Q: What does DFT-LDA give for a neutral In vacancy (V_In) in tetragonal Ag2InSn in P4/mmm (32-atom cell) (remark: doubtful)?
A: The electronic density of states near the Fermi level (within about 0.4 eV) is 0.355 states/eV per atom.

Task: estimate the PET-OMat-S (machine-learned potential) result for an orthorhombic NbSi4W(100) slab in Cmmm (6.8 Å film).
Answer: surface energy 1.94 J m-2